{"compound": "(111)-oriented cubic Ag₂O surface", "system": "5.4 Å film", "method": "PBEsol", "γ_surf [J m-2]": 0.62}
{"compound": "(112̄0)-oriented GeSiCSn surface", "space_group": "R3m, #160", "system": "3.7 Å film", "method": "PBEsol", "γ_surf [J m-2]": 0.93}
{"compound": "CrSi2", "space_group": "I4/mmm", "system": "(110) surface, 8.7 Å film", "method": "r2SCAN", "remark": "doubtful: it includes the strain energy of another functional's geometry", "γ_surf [J m-2]": 2.17}
{"compound": "(101̄0)-oriented ThNiIn surface", "space_group": "P6̄2m, #189", "system": "6.3 Å film", "method": "PBEsol", "γ_surf [J m-2]": 1.61}
{"compound": "CdZnO2", "space_group": "P3m1", "system": "(11-20) surface, 6.8 Å film", "method": "PBEsol", "γ_surf [J m-2]": 0.75}
{"compound": "(112̄0)-oriented L1₁-ordered PtCu surface", "system": "5.5 Å film", "method": "r2SCAN", "remark": "doubtful: it includes the strain energy of another functional's geometry", "γ_surf [J m-2]": 2.11}
{"compound": "(112̄0)-oriented CuPt-ordered In₀.₅Ga₀.₅As surface", "space_group": "R3m, #160", "system": "4.2 Å film", "method": "PW91", "remark": "doubtful: it includes the strain energy of another functional's geometry", "γ_surf [J m-2]": 0.37}
{"compound": "(110)-oriented ordered Ta₀.₅Nb₀.₅C surface", "space_group": "P4/mmm, #123", "system": "4.5 Å film", "method": "PBE", "remark": "doubtful: it includes the strain energy of another functional's geometry", "γ_surf [J m-2]": 1.64}
{"compound": "(001)-oriented TiMo₂Si₆ surface", "space_group": "C222, #21", "system": "19.4 Å film", "method": "PET-MAD-S 1.6 (machine-learned potential)", "γ_surf [J m-2]": 2.01}
{"compound": "(101̄0)-oriented Na3As-type Na₃Sb surface", "system": "9.3 Å film", "method": "PBE", "γ_surf [J m-2]": 0.60}
{"compound": "(010)-oriented BeCd₄Se₂Te₃ surface", "space_group": "Cm, #8", "system": "6.5 Å film", "method": "r2SCAN", "γ_surf [J m-2]": 0.32}
{"compound": "(101̄0)-oriented LiCu₂Cd surface", "space_group": "P6₃/mmc, #194", "system": "7.3 Å film", "method": "PET-MAD-S 1.6 (machine-learned potential)", "γ_surf [J m-2]": 1.31}
{"compound": "(010)-oriented CoNiSi₂ surface", "space_group": "Pmc2₁, #26", "system": "5.8 Å film", "method": "LDA", "remark": "doubtful: it includes the strain energy of another functional's geometry", "γ_surf [J m-2]": 3.68}
{"compound": "(112̄0)-oriented MoSiC₂ surface", "space_group": "P6₃mc, #186", "system": "4.7 Å film", "method": "LDA", "remark": "doubtful: it includes the strain energy of another functional's geometry", "γ_surf [J m-2]": 2.07}
{"compound": "(112̄0)-oriented ω-Ti surface", "system": "11.4 Å film", "method": "PBEsol", "remark": "doubtful: it includes the strain energy of another functional's geometry", "γ_surf [J m-2]": 2.21, "experiment": "Ti (phase not stated): mean surface energy 1.69 J/m² (at the melting point)"}
{"compound": "(101)-oriented Zr₂Si surface", "space_group": "I4/mcm, #140", "system": "4.1 Å film", "method": "RPBE", "remark": "doubtful: it includes the strain energy of another functional's geometry", "γ_surf [J m-2]": 1.90}
{"compound": "(001)-oriented Ti₃CN₂ surface", "space_group": "I4/mmm, #139", "system": "6.4 Å film", "method": "PBE", "remark": "doubtful: it includes the strain energy of another functional's geometry", "γ_surf [J m-2]": 1.10}
{"compound": "(101̄0)-oriented PdAu surface", "space_group": "R3̄m, #166", "system": "4.1 Å film", "method": "revPBE", "remark": "doubtful: it includes the strain energy of another functional's geometry", "γ_surf [J m-2]": 1.17}
{"compound": "In5GaAs6", "space_group": "Cm", "system": "(010) surface, 13.0 Å film", "method": "LDA", "remark": "doubtful: it includes the strain energy of another functional's geometry", "γ_surf [J m-2]": 0.66}
{"compound": "Al5PAs3Sb", "space_group": "Imm2", "system": "(010) surface, 8.2 Å film", "method": "r2SCAN", "remark": "doubtful: it includes the strain energy of another functional's geometry", "γ_surf [J m-2]": 0.80}
{"compound": "(101̄0)-oriented hcp Y surface", "space_group": "P6₃/mmc, #194", "system": "15.6 Å film", "method": "PBE", "remark": "doubtful: it includes the strain energy of another functional's geometry", "γ_surf [J m-2]": 0.99}
{"compound": "(010)-oriented ordered In₀.₇₅Ga₀.₂₅P₀.₅As₀.₅ surface", "space_group": "Cm, #8", "system": "4.2 Å film", "method": "MS2", "remark": "doubtful: it includes the strain energy of another functional's geometry", "γ_surf [J m-2]": 0.53}
{"compound": "HgCdSeTe", "space_group": "R3m", "system": "(11-20) surface, 6.8 Å film", "method": "PET-MAD-S 1.6 (machine-learned potential)", "γ_surf [J m-2]": 0.27}
{"compound": "(100)-oriented CoCu surface", "space_group": "C2/m, #12", "system": "16.5 Å film", "method": "MEAM (force field)", "γ_surf [J m-2]": 1.41}